Computed values

Calculations on the (110) surface of La2Fe2P2N (C2/m) (10.4 Å film) with AM05 (remark: doubtful: it includes the strain energy of another functional's geometry) yield a surface formation energy of 1.62 J/m^2.

With HLE16, we obtain for a neutral silicon interstitial in SnSi13 (tin silicide) (I-4m2) (cell size N_atoms = 28) a calculated energy separation between the highest filled and lowest empty states of 0.000 eV.

Calculations on ZrNbCN (Pmm2) with HISS yield an electronic density of states near the Fermi level (within about 0.4 eV) of 0.240 states/eV per atom.

With optB86b-vdW, we obtain for a nanosheet of WSnS4 (tungsten tin sulfide) (Pmmn) (2L) an electronic density of states near the Fermi level (within about 0.2 eV) of 0.335 states/eV per atom.

Calculations on a film, in (110) orientation, of Mg-Rh-Cu compound Mg3RhCu2 (thickness t ≈ 9 Å) with DFT (r2SCAN) yield an E_vac − EF of 4.06 eV.

Calculations on a neutral Ga-on-Sb antisite (site 1 of 4) in GaAl5Sb6 (Pmm2) (48-atom cell) with DD-PBE0 (remark: doubtful) yield a total spin magnetic moment of the cell of 2 μ_B.

Calculations on a lead atom occupying an aluminum lattice site (next to 3 C) in Al6C3N2 (R-3m) (1 out of 18) with TM (remark: doubtful: the moment doesn't fit the electron count, so bands are partly filled on this k-mesh) yield a total spin magnetic moment of the cell of 0.625 μ_B and a highest spin moment of any atom of 0.009 μ_B.

With DFT (LDA), we obtain for a neutral thallium monovacancy in Tl2Au4S3 (thallium gold sulfide) (Pmmn) (36-atom host supercell, chemical potentials taken from the elemental phases) (remark: doubtful: it includes the strain energy of another functional's geometry) a defect formation energy of 1.99 eV.

With DFT (LDA), we obtain for the Fe-Co-Ni compound Fe12Co3Ni (Pm-3m) a total magnetic moment per atom of 2.12 Bohr magnetons per atom.

Calculations on Ti2Si5C7 (R3m) with PET-OMat-S (machine-learned potential) yield an elastic stiffness c44 of 56.46 GPa and a Poisson's ratio from the Hill-averaged bulk and shear moduli of 0.274.

Calculations on a film, in (110) orientation, of La-Rh-Au compound La3RhAu (~12 Å thick, indexed on the ordered crystal's axes, outermost La replaced by Y) with hybrid DFT (HSE06) yield a calculated band gap of 0.00 eV.

With HISS, we obtain for a (110) slab of CaScAuTe3 (calcium scandium gold telluride) (P21/m) (film thickness 10.9 Å) (remark: doubtful: it includes the strain energy of another functional's geometry) a surface formation energy of 0.43 J/m^2.

With PET-MAD-S 1.6+D3(BJ) (machine-learned potential), we obtain for cadmium germanium diphosphide chalcopyrite a bulk modulus K of 72 GPa.

With HISS+SOC, we obtain for a nanosheet of GaSBr (Pmn21) (3L) an E_vac − E_CBM of 3.84 eV.

With DFT-PBEsol, we obtain for the (110) surface of Pd3Se4 (C2/m) (10.9 Å film) an E_vac − EF of 5.19 eV.

Calculations on a neutral P-on-Ni antisite (11-fold site) in FeNi5P (P4/mmm) (28-atom cell, from the pure elements) with GAM (remark: doubtful: it includes the strain energy of another functional's geometry) yield a defect formation energy of 1.19 eV.

With PBEsol+DMFT, we obtain for the Zr-Nb-Fe-Co compound ZrNbFeCo3 (R3m) a calculated band gap of 0.00 eV.

With hybrid DFT (HSE06), we obtain for a neutral Ti vacancy in BaLaTi2O6 (P4/mmm) (30-atom cell) an electronic density of states near the Fermi level (within about 0.4 eV) of 0.292 states/eV per atom.

With hybrid DFT (HSE06), we obtain for the Fe-Co-Ni compound FeCoNi4 (Pmm2) a calculated band gap of 0.00 eV.

With DFT-PBEsol, we obtain for ErCu2Si2 (I4/mmm) a calculated band gap of 0.00 eV.

Calculations on a rhenium atom occupying a molybdenum lattice site in Ti-W-Mo-Co compound TiWMo2Co12 (P-6m2) (1 out of 6) with DFT (r2SCAN) yield a substitution energy of 0.05 eV.

Calculations on a tantalum atom occupying a hafnium lattice site (18-fold site) in Hf2Fe12P7 (hafnium iron phosphide) (P-6) (1 out of 4) with DFT-PBEsol yield an electronic density of states near the Fermi level (within about 0.4 eV) of 0.762 states/eV per atom, a near-EF spin polarization of 5.03 %, a total spin magnetic moment of the cell of 2.512 μ_B and a highest spin moment of any atom of 0.724 μ_B.

Calculations on a (110) slab of Mn-Pd-Sn compound MnPd2Sn (Fm-3m) (film thickness 6.7 Å) with hybrid DFT (HSE06) yield a total magnetic moment per atom of 1.18 Bohr magnetons per atom.

Calculations on a (11-20) slab of Ti2CoNi2Si4 (titanium cobalt nickel silicide) (P3m1) (film thickness 3.8 Å) with hybrid DFT (HSE06) yield an E_vac − EF of 4.22 eV.

With hybrid DFT (HSE06), we obtain for a (001) slab of VMoTaO6 (vanadium molybdenum tantalum oxide) (P-421m) (film thickness 17.1 Å) (remark: doubtful) a calculated lowest direct bandgap of 0.278 eV.

Calculations on a neutral gadolinium monovacancy in KGdTe2 (potassium gadolinium telluride) (R-3m) (cell size N_atoms = 28) with DFT-PBEsol (remark: doubtful) yield a total spin magnetic moment of the cell of 39.49 μ_B and a highest spin moment of any atom of 6.948 μ_B.

With SOGGA, we obtain for the (001) surface of SrCuSn2 (Cmcm) (9.0 Å film) a calculated band gap of 0.00 eV.

With DFT (r2SCAN), we obtain for a neutral barium monovacancy (next to 2 Ag and 1 Au) in Ba-Au-Ag compound Ba8AuAg3 (R-3m) (cell size N_atoms = 24) an average outward movement of the atoms coordinating the defect site of -0.114 angstrom and a maximum change in position of a host atom of 0.242 angstrom.

With DFT-PBEsol, we obtain for a film, in (101) orientation, of PtAl4Ge (platinum aluminum germanide) (~14 Å thick, indexed on the ordered crystal's axes, outermost Al replaced by Ga) an electronic density of states near the Fermi level (within about 0.2 eV) of 0.273 states/eV per atom.

With DFT (r2SCAN), we obtain for a phosphorus atom occupying a nitrogen lattice site (site 2 of 2) in β-trigermanium tetranitride (P63/m) (1 out of 24) a unit-cell parameter a of 8.158 angstrom, a lattice parameter c of 3.088 angstrom, an average nearest-neighbor distance at the 3-coordinate dopant site of 2.163 angstrom and a relative change in volume per atom of 2.854 %.

Calculations on a neutral aluminum monovacancy (site 2 of 5) in GaAl5P2As4 (P3m1) (48-atom host supercell, chemical potentials taken from the elemental phases) with r2SCAN+D3(BJ)-ATM (remark: doubtful) yield a defect formation energy of 4.34 eV.

With HSEsol, we obtain for the Ru-Pt-Al compound Ru3Pt5Al8 (Pm-3m) (remark: doubtful) an electronic density of states near the Fermi level (within about 0.4 eV) of 0.254 states/eV per atom.